First-principles data

amorphous Ta2O5 with 4.7 OH per nm², reaction O-H* + Hf(NMe2)4 → O-Hf(NMe2)3* + HNMe2 (Hf(NMe2)4 = tetrakis(dimethylamido)hafnium) at a full inhibitor layer of trimethoxy(propyl)silane (bound by Si(nPr)(OMe)3 + H* → SiC5H13O2* + CH4O; 1.6 per nm²), less one molecule per cell,, 1.27 nm² cell / optB88-vdW//r²SCAN+rVV10 (remark: not checked against measurements; a higher saddle may lie on the way; an unconfirmed saddle; one patch of a glass that a learned potential made; the slab has a lower form) / apparent activation energy relative to the separated reactants: -1.54 eV
pristine Ru(0001), reaction [C4H9S]* + RuCp2 → C5H5* + [C4H9S]Ru(C5H5) (RuCp2 = bis(cyclopentadienyl)ruthenium) at a full inhibitor layer of butanethiol (bound by BuSH → C4H9S* + ½ H2; 5.7 per nm²), less one molecule per cell,, 1.57 nm² cell / rev-vdW-DF2//r²SCAN+rVV10 (remark: not checked against measurements; includes a rearrangement of the surface; the top may be a constrained point on the way into the layer) / apparent activation energy relative to the separated reactants: 2.40 eV
clean TiN(100) surface, reaction [C4H9O3P]H* + Mo(NtBu)2(NMe2)2 → [C4H9O3P]Mo(NtBu)2(NMe2)* + HNMe2 (Mo(NtBu)2(NMe2)2 = bis(tert-butylimido)bis(dimethylamido)molybdenum) at a full inhibitor layer of butylphosphonic acid (bound by BuPO3H2 → PC4H10O3* + ½ H2; 5.6 per nm²), less one molecule per cell,, 1.78 nm² cell / optB88-vdW//r²SCAN+rVV10 (remark: not checked against measurements; from a constrained structure, not a true saddle) / apparent activation energy relative to the separated reactants: 3.60 eV / E_a from the adsorbed state: 4.66 eV
pristine Mo(110), reaction Mo(cht)(CO)3 → Mo(cht)(CO)2* + CO* (Mo(cht)(CO)3 = tricarbonyl(cycloheptatriene)molybdenum) at a full inhibitor layer of 3-hexyne (bound by hexyne → C6H9* + ½ H2; 3.3 per nm²), 1.54 nm² cell / r²SCAN+rVV10 (remark: not checked against measurements; a spectator ligand has slipped on or left its metal; an unconfirmed saddle) / apparent activation energy relative to the separated reactants: 1.49 eV / E_a from the adsorbed state: 2.18 eV / increase in TS energy caused by the inhibitor, relative to the uninhibited surface, each at its best site: 7.09 eV